DFT results

crystal & symmetry & system & theory & Seebeck coefficient (1e+18 cm⁻³ doping, 900 K) [μV K⁻¹] & Seebeck coefficient (1e+19 cm⁻³ doping, 900 K) [μV K⁻¹] & Seebeck coefficient (1e+20 cm⁻³ doping, 900 K) [μV K⁻¹] & Seebeck coefficient (1e+21 cm⁻³ doping, 900 K) [μV K⁻¹] \\
\hline
CaTiO3 & Cmcm & holes & HSE06 + SOC & 778 & 580 & 382 & 197 \\